DFT results

Task: estimate the DFT-PBE result for a 2D sheet of TaWS₄.
Answer: vacuum work function 5.83 eV

Task: estimate the r²SCAN+D3(BJ) result for a 2D sheet of antimonselite (antimony triselenide) (1-layer).
Answer: cleaving energy 0.48 J m⁻²

Q: What does PET-OMAD-S (machine-learned potential) give for ordered Al₀.₁₂₅Ga₀.₈₇₅P₀.₂₅As₀.₇₅ in No. 8?
A: The isotropic shear modulus μ (Hill approximation) is 38.11 GPa, the Young's modulus (Voigt–Reuss–Hill average) is 96.21 GPa, the highest Γ-point phonon frequency of the simulation cell is 399.5 1/cm and the E_mix (ref. Ga₄PAs₃ and Al₄PAs₃, both Amm2) is 1.620 meV per atom.

Q: What does DFT-PBE give for the (001) surface of InScO3 in C2/m (13.3 Å film)?
A: The average nearest-neighbor distance ⟨dNN⟩ is 2.100 Å, the z_max − z_min of the slab's atomic positions is 11.09 Å and the minimum interatomic distance is 2.000 Å.

Q: What does PET-OMat-S (machine-learned potential) give for the (100) surface of In3PAsSb in Imm2 (4.4 Å film)?
A: The surface energy γ is 0.35 J m⁻².

Q: What does DFT (LDA) give for CoCuAl in No. 216?
A: The electronic DOS in a window of about ±0.4 eV centered on the Fermi energy is 1.149 states/eV per atom and the highest spin magnetic moment among all atomic sites is 0.001 Bohr magnetons.

Task: estimate the BLYP result for the (100) theta-aluminum oxide surface (17.4 Å thick film).
Answer: EA 2.21 eV
When Al2O3 (phase not stated) is measured, the electron affinity is 1 eV.

Task: estimate the DFT (LDA) result for the (001) TiPtSi surface in No. 62 (14.7 Å thick film).
Answer: vacuum work function 4.22 eV

Q: What does DFT-PBEsol give for the (010) SrHfRu₄Si₄ surface in No. 12 (8.3 Å thick film)?
A: The surface energy γ is 2.23 J m⁻².

Task: estimate the DFT-PBEsol result for the (110) surface of HfZrC2 in P4/mmm (9.4 Å film).
Answer: electronic DOS in a window of about ±0.2 eV centered on the Fermi energy 0.171 states/eV per atom

Q: What does DFT-PBE give for a (11-20) film of MgSiAs2 (about 10 Å thick (on the ordered crystal's own axes), with Bi for the outermost As)?
A: The ionization energy is 4.32 eV.

Q: What does DFT (LDA) give for the (100) zirconium dioxide surface in No. 29 (8.0 Å thick film)?
A: The EA is 3.79 eV.
Experimentally, ZrO2 (phase not stated) has an electron affinity of 2.07 eV.